Simulation summary

Crystal; Symmetry; System; Method; Remark; Result
α-quartz SiO2(10-10) with 7.6 vicinal silanols per nm²; -; "etch step (*O)2SiF2 + H2O(g) → (*O)SiF2(OH) + *OH (H2O breaking the Si-O back bond; once the site has reacted with 1 HF), 1.31 nm² cell"; transition-state theory on HSE06-D3(BJ)//r2SCAN+rVV10 with a ωB97M-V cluster correction; "r2SCAN+rVV10 missed its lab check on barriers; a higher saddle may lie on the way"; "log₁₀ of the barrier-crossing rate (s⁻¹ per free site) from the gas phase at 25 °C and 1 Torr -9.9; log₁₀ of the barrier-crossing rate (s⁻¹ per free site) from the gas phase at 250 °C and 1 Torr -5.1; log₁₀ of the barrier-crossing rate (s⁻¹ per free site) from the gas phase at 600 °C and 1 Torr -2.4; log10 k (k in s⁻¹, reaction from the adsorbed state, 25 °C) -9.5; log10 k (k in s⁻¹, reaction from the adsorbed state, 250 °C) -0.4; log10 k (k in s⁻¹, reaction from the adsorbed state, 600 °C) 4.4"
θ-alumina; C2/m; nitrogen–vacancy defect pair (N_O–V_Al), q = -3, S = 1/2, Al site (4 O neighbors, d_avg = 1.77 Å) and O site (3 Al neighbors, d_avg = 1.83 Å), near-Cs symmetry; r2SCAN on HSE06 geometries; -; "summed spin population Σρ(Al) -0.01 electrons; summed spin population Σρ(N) 0.90 electrons; summed spin population Σρ(O) 0.11 electrons"
RuSi (ruthenium monosilicide); Pm-3m; solute Pt atoms, chemical potentials bounded by the elemental phases or spontaneous vacancy formation, competing compounds not considered; optB86b-vdW on r2SCAN geometries; "the same calculation in r2SCAN missed its lab check; this route is in doubt"; "equilibrium Ea for Si-vacancy-assisted diffusion from the ground-state site, Ru-rich 3.33 eV; equilibrium Ea for Si-vacancy-assisted diffusion from the ground-state site, Si-rich 5.13 eV"
amorphous In-Ga oxide (In:Ga = 3:1); -; "Ga atom (neighbours O at 1.87, 1.87 and 1.93 Å; H at 1.54 Å; nearest metal In at 2.93 Å; 1.54 Å from the defect) at an O vacancy holding one H (charge 0; as H on metal; the missing O was bonded to 2 In and 1 Ga; nearest metals In at 2.0 Å, Ga at 2.2 Å, Ga at 2.9 Å, In at 3.3 Å and In at 3.6 Å)"; LAK on r2SCAN geometries; "not checked against measurements; a learned potential made the glass; it may ionize in a larger cell; the isotropic part lacks core polarization; this form is never the stable one in HSE06"; "Ga-69 isotropic HFCC 167 MHz; principal hyperfine parameter Aii(⁶⁹Ga), smallest by absolute value 158 MHz; principal value of A(⁶⁹Ga) with the second-largest magnitude 159 MHz; largest-magnitude principal value of the ⁶⁹Ga hyperfine tensor 182 MHz"
am-In2O3; -; "O atom (bonded to 3 In; 2.93 Å from the defect) at an O vacancy with one H 2.1 Å away (charge -1; as H on metal; the missing O was bonded to 3 In; the metals nearest to the vacant site are In at 1.6 Å, In at 1.8 Å, In at 2.1 Å, In at 3.6 Å and In at 3.8 Å)"; r²SCAN; "such values missed their lab check; a learned potential made the glass; it may ionize in a larger cell; metals trap two of the electrons, and in HSE06 such forms are almost never as stable as charge +1"; "¹⁷O C_Q 4.58 MHz; quadrupole asymmetry parameter η 0.55"
polar orthorhombic (Pca21) Hf0.5Zr0.5O2 with Ba on 3.12% of the cation sites and compensating vacancies on 1.56% of the O sites; -; clamped to the polar phase's (111) plane at -1% biaxial strain, in its own lowest orientation, one quasi-random Zr16Hf15BaO63 cell; LDA; not checked against measurements; energy referenced to the polar Pca21 film 0.0 meV per formula unit
HCOOH* → HCO* + OH* on molybdenum(110) with a preadsorbed acac layer of 2.3 acac per nm²; -; 1.75 nm² cell, acac: acetylacetonate; rev-vdW-DF2; "this method missed its lab check on clean surfaces' barriers; the layer has a lower arrangement that the search missed"; Ea from the adsorbed reactant 0.62 eV
TiSi2 (titanium disilicide); Cmcm; helium interstitial (He_i), at 1 bar He, assuming no compound formation; r2SCAN+rVV10 on rescaled r2SCAN geometries; not checked against measurements; "common logarithm of the equilibrium He-to-host atom ratio in solid solution at 100 °C -63.2; common logarithm of the equilibrium He-to-host atom ratio in solid solution at 400 °C -38.2; common logarithm of the equilibrium He-to-host atom ratio in solid solution at 800 °C -26.6"
a free-standing (100) film of 8 cation layers cut from tetragonal (P42/nmc) Hf0.5Zr0.5O2; -; indexed on a 3.6 × 3.6 × 5.2 Å cell, Hf and Zr in alternate planes, with 1 × (O replaced by NH) on each face per 37 Å² cell; LDA on r2SCAN+rVV10 geometries; "not checked against measurements; the bare film is only metastable; it may have no barrier to the lower form; only metastable"; substitution energy relative to the clean slab, per O replaced by NH, with NH3 as reactant and H2O as by-product (negative if exothermic) 0.686 eV
tetragonal lead titanate; -; cobalt interstitial (Co_i); r²SCAN; a lower state may be missing; number of unpaired electrons per defect of charge 0 1
otherwise hydrogen-terminated Si(110) surface; -; "reaction Ga(CH3)2* + H* → GaCH3* + CH4(g) (elimination from an adsorbed fragment; the group's CH3 leaves with the other site's H) at two bonded surface atoms (Ge-Ga(CH3)2 and Ge-H), simulation box cross-sectional area: 1.25 nm2"; transition-state theory on HSE06-D3(BJ)//r2SCAN+rVV10 with a CCSD(T) cluster correction; not checked against measurements; "log10 of the first-order rate constant for barrier crossing in 1/s at 400 °C -2.6; log10 of the first-order rate constant for barrier crossing in 1/s at 600 °C 1.0; log10 of the first-order rate constant for barrier crossing in 1/s at 800 °C 3.2; log10 of the first-order rate constant for barrier crossing in 1/s at 1000 °C 4.8"
reaction Hf(N(CH3)2)4* → Hf(N(CH3)2)3* + N(CH3)2* on Si-terminated HfSi(210) (axes b < c < a); -; -; rev-vdW-DF2; -; "TS Hf···N distance (bond cleavage) 3.17 Å; magnitude of the imaginary frequency at the transition state in the rigid-slab approximation 64 cm^-1; q_ads(TS), net Bader charge -0.38 e; zero-point energy correction to the forward activation energy -0.02 eV"
Ge(111) surface with each topmost Ge atom bonded to one H atom; -; etch step (*Ge)SiH2(OH) + H2O(g) → *GeH + SiH2(OH)2(g) (H2O breaking the last Si-Ge back bond), simulation box with 1.25 nm² in-plane area; transition-state theory on RPBE//r2SCAN+rVV10; r2SCAN+rVV10 missed its lab check on barriers; "log₁₀ of the barrier-crossing rate (s⁻¹ per free site) from the gas phase at 25 °C and 1 Torr -16.9; log₁₀ of the barrier-crossing rate (s⁻¹ per free site) from the gas phase at 250 °C and 1 Torr -8.7; log₁₀ of the barrier-crossing rate (s⁻¹ per free site) from the gas phase at 600 °C and 1 Torr -4.2; log10 k (k in s⁻¹, reaction from the adsorbed state, 25 °C) -9.2"
amorphous Ga-Zn oxide (Ga:Zn = 1:5); -; "O atom (bonded to 1 Ga and 3 Zn; 2.68 Å from the defect) at an O vacancy (charge 0; the missing O was bonded to 2 Ga and 1 Zn; nearest metals Ga at 1.5 Å, Ga at 1.5 Å, Zn at 2.1 Å, Zn at 3.0 Å and Zn at 3.4 Å)"; LAK on r2SCAN geometries; "such values missed their lab check; a learned potential made the glass"; ¹⁷O C_Q 2.50 MHz
Si(111) surface with each topmost Si atom bonded to one H atom; -; "etch step (*Si)SiI3 + I2(g) → *SiI + SiI4(g) (I2 breaking the last Si-Si back bond; once the site has reacted with 2 HI), simulation box with 1.15 nm² in-plane area"; rev-vdW-DF2//r2SCAN+rVV10; "not checked against measurements; may include the relief of strain in an etched pit; other bonds change too"; "net energy change from isolated reactants to isolated products -1.41 eV; final-state energy relative to the separated reactants (products still adsorbed) -1.72 eV; desorption energy of the gas-phase product 0.31 eV"
amorphous In-Ga-Zn oxide (In:Ga:Zn = 1:3:2); -; "Ga atom (bonded to 4 O; 3.22 Å from the defect) at interstitial H (charge +1; as a hydroxyl; nearest metals Zn at 2.3 Å, In at 2.6 Å, Ga at 2.8 Å, Zn at 2.9 Å and Ga at 2.9 Å)"; r²SCAN; "such values missed their lab check; a learned potential made the glass; includes a lasting rearrangement of the glass"; "nuclear quadrupole coupling constant C_Q of ⁷¹Ga 21.3 MHz; quadrupole asymmetry parameter η 0.30"